First-principles data

formula & space group & system & method & remark & result \\
\hline
H & I4/mmm & +2.4% uniaxial strain along [001] & PET-MAD-S 1.6+D3(BJ) (machine-learned potential) & - & elastic strain energy 0.168 meV per atom; σ$_{uniaxial}$ (tensile > 0) 0.091 GPa \\
La2Au2SnAs & P-6m2 & -3% biaxial strain in the (0001) plane & CHGNet 0.3.0 (machine-learned potential) & - & elastic strain energy 14.96 meV per atom; average in-plane stress (σ$_{xx}$ + σ$_{yy}$)/2 (tensile > 0) -3.320 GPa \\
15R-zinc monosulfide & - & +1% uniaxial strain along [1-100] & GGA-PBE & - & elastic strain energy 0.472 meV per atom; σ$_{uniaxial}$ (tensile > 0) 0.886 GPa \\
YIn2Al2N5 & Cm & -2% uniaxial strain along [010] & CHGNet 0.3.0+D3(BJ) (machine-learned potential) & - & elastic strain energy 1.713 meV per atom; σ$_{uniaxial}$ (tensile > 0) -2.149 GPa \\
Al3 Eu2 Ga1 & R$\bar{3}$m & -1.5% biaxial strain in the (0001) plane & MACE-MPA-0 (machine-learned potential) & - & elastic strain energy 4.159 meV per atom; average in-plane stress (σ$_{xx}$ + σ$_{yy}$)/2 (tensile > 0) -2.099 GPa \\
β′-AgZn & - & -1.5% biaxial strain in the (001) plane & GGA-PBEsol & doubtful & elastic strain energy 2.034 meV per atom \\
chalcopyrite CuTlSe$_{2}$ & - & -1.5% biaxial strain in the (110) plane & GGA-PBEsol & - & elastic strain energy 3.351 meV per atom; average in-plane stress (σ$_{xx}$ + σ$_{yy}$)/2 (tensile > 0) -1.374 GPa \\
Ge1 Si2 Sn1 & Pmm2 & +4.5% shear strain between [100] and [001] & GGA-PBEsol & - & elastic strain energy 8.017 meV per atom; shear stress σ$_{s}$ 2.399 GPa \\
Dy2 K1 Rb1 S4 & C2/m & -2% biaxial strain in the (001) plane & SevenNet-0 (machine-learned potential) & - & elastic strain energy 6.373 meV per atom; average in-plane stress (σ$_{xx}$ + σ$_{yy}$)/2 (tensile > 0) -1.939 GPa \\
Ba3 Nb2 O9 Sr1 & P6$_{3}$/mmc & -2.25% biaxial strain in the (0001) plane & PET-OMat-S+D3(BJ) (machine-learned potential) & - & elastic strain energy 9.503 meV per atom; average in-plane stress (σ$_{xx}$ + σ$_{yy}$)/2 (tensile > 0) -4.134 GPa \\
Pb2 S1 Te1 & R$\bar{3}$m & +1.5% biaxial strain in the (0001) plane & r²SCAN & - & elastic strain energy 2.987 meV per atom; average in-plane stress (σ$_{xx}$ + σ$_{yy}$)/2 (tensile > 0) 1.053 GPa \\
H6 La1 Nd1 & R$\bar{3}$m & -1% uniaxial strain along [11-20] & PET-OMat-S (machine-learned potential) & - & elastic strain energy 0.115 meV per atom; σ$_{uniaxial}$ (tensile > 0) -0.367 GPa \\
Si2N2O & Cmc21 & +2% biaxial strain in the (001) plane & LDA & - & elastic strain energy 10.48 meV per atom; average in-plane stress (σ$_{xx}$ + σ$_{yy}$)/2 (tensile > 0) 7.214 GPa \\
α-trizinc diphosphide & - & -3% biaxial strain in the (100) plane & PET-OMat-S (machine-learned potential) & - & elastic strain energy 14.09 meV per atom; average in-plane stress (σ$_{xx}$ + σ$_{yy}$)/2 (tensile > 0) -4.043 GPa \\
Cd2SSe & P-4m2 & +3% biaxial strain in the (110) plane, other dimensions held & GGA-PBE & - & elastic strain energy 13.83 meV per atom; average in-plane stress (σ$_{xx}$ + σ$_{yy}$)/2 (tensile > 0) 2.744 GPa \\
alpha-titanium & P6$_{3}$/mmc & +1% biaxial strain in the (0001) plane & MEAM (force field) & - & elastic strain energy 2.200 meV per atom; average in-plane stress (σ$_{xx}$ + σ$_{yy}$)/2 (tensile > 0) 1.990 GPa \\
LiCo3Fe3Ge4 & R3m & +0.5% biaxial strain in the (11-20) plane & PET-OMat-S (machine-learned potential) & - & elastic strain energy 0.543 meV per atom; average in-plane stress (σ$_{xx}$ + σ$_{yy}$)/2 (tensile > 0) 1.352 GPa \\
Cl2 Cs2 F4 Si1 & I4/mmm & -0.5% biaxial strain in the (110) plane & PET-MAD-S 1.6 (machine-learned potential) & - & elastic strain energy 0.080 meV per atom; average in-plane stress (σ$_{xx}$ + σ$_{yy}$)/2 (tensile > 0) -0.094 GPa \\
Ga2 Ge1 Te4 & R$\bar{3}$m & +2.4% biaxial strain in the (0001) plane & LDA & doubtful & elastic strain energy 7.444 meV per atom \\
N2 Ti1 Zr3 & Pm & -1.2% biaxial strain in the (010) plane & PET-MAD-S 1.6 (machine-learned potential) & - & elastic strain energy 4.734 meV per atom; average in-plane stress (σ$_{xx}$ + σ$_{yy}$)/2 (tensile > 0) -4.246 GPa \\
Ge3 Sn1 & P3m1 & +1.2% uniaxial strain along [0001] & PET-OMAD-S (machine-learned potential) & - & elastic strain energy 1.140 meV per atom; σ$_{uniaxial}$ (tensile > 0) 1.157 GPa \\
dicesium tin hexaiodide double perovskite & - & -1% uniaxial strain along [001] & r²SCAN & - & elastic strain energy 0.136 meV per atom; σ$_{uniaxial}$ (tensile > 0) -0.090 GPa \\
As3 H2 Na1 O9 & P$\bar{1}$ & -0.5% biaxial strain in the (001) plane & GGA-PBEsol & - & elastic strain energy 0.296 meV per atom; average in-plane stress (σ$_{xx}$ + σ$_{yy}$)/2 (tensile > 0) -0.518 GPa \\
Al2 K1 Na1 Te4 & I422 & +1.5% uniaxial strain along [001] & GGA-PBEsol & - & elastic strain energy 1.352 meV per atom; σ$_{uniaxial}$ (tensile > 0) 0.976 GPa \\